Computed values

According to r2SCAN+rVV10, MoO2Cl2 adsorbed on a full inhibitor layer of aniline (bound by aniline + NH2* → C6H6N* + NH3; 3.8 per nm²) on amino-functionalized HfO₂(001) (monoclinic phase, μ-NH₂ coverage 3.8/nm², μ-OH coverage 3.8/nm²) (1.06 nm² cell) (remark: the slab has a lower form) has a nearest-neighbour distance from the molecule's Mo to inhibitor C of 3.41 Å, a height of the precursor's Mo relative to the undisturbed layer's topmost non-H atom of 0.8 Å and a net charge of the adsorbed molecule by Bader charge analysis of -0.06 e.